First-principles data

Task: estimate the HSE result for P on Ge's site next to Y on Ge's site in alpha-quartz GeO2 [P3121] (charge +1, spin 1/2, about C1 symmetry, nucleus: P with 4 O at 1.49 to 1.56 Å, part of the defect, 3.65 Å from the atom with the most spin) (remark: a lower, rearranged state exists; the isotropic part lacks core polarization).
Answer: isotropic ³¹P hyperfine coupling a -0.54 MHz and axial ³¹P hyperfine coupling b (A∥ = a + 2b) 0.60 MHz

Task: estimate the r2SCAN on HSE06 geometries result for O(P)–V(In) in indium monophosphide (charge -1, spin 1/2, about Cs symmetry, nucleus: P with 4 In at 2.56 to 2.57 Å, 4.05 Å from the atom with the most spin) (remark: the isotropic part lacks core polarization).
Answer: isotropic ³¹P hyperfine coupling a 35.5 MHz and axial ³¹P hyperfine coupling b (A∥ = a + 2b) 15.1 MHz

Q: What does PBEsol on HSE06 geometries give for P(N)–P(N) in gallium mononitride (charge +1, spin 1/2, about Cs symmetry, nucleus: P with 4 Ga at 2.23 to 2.29 Å, part of the defect and with the most spin, mean of 2 alike) (remark: this charge is never the stable one; the isotropic part lacks core polarization; in a test radical the isotropic part was over 25% off the all-electron value)?
A: The isotropic ³¹P hyperfine coupling a is 136 MHz and the axial ³¹P hyperfine coupling b (A∥ = a + 2b) is 101 MHz.

Q: What does r2SCAN on HSE06 geometries give for P incorporated on the Si sublattice paired with vanadium incorporated on the Si sublattice in 4H-carborundum (4H polytype, charge 0, spin 1, on the quasi-cubic site of Si and the quasi-cubic site of Si, about C1 symmetry, nucleus: P with 4 C at 1.76 to 1.83 Å, part of the defect, 3.11 Å from the atom with the most spin) (remark: the isotropic part lacks core polarization)?
A: The isotropic ³¹P hyperfine coupling a is 66.2 MHz and the axial ³¹P hyperfine coupling b (A∥ = a + 2b) is 2.51 MHz.

Q: What does DD-PBE0 on HSE06 geometries give for Cd on Ga's site next to Cd on Ga's site in zinc-blende GaP [F-43m] (charge -1, spin 1/2, about C2v symmetry, nucleus: P with 2 Ga at 2.30 Å and 2 Cd at 2.52 Å, with the most spin) (remark: the isotropic part lacks core polarization)?
A: The isotropic ³¹P hyperfine coupling a is 52.7 MHz and the axial ³¹P hyperfine coupling b (A∥ = a + 2b) is 108 MHz.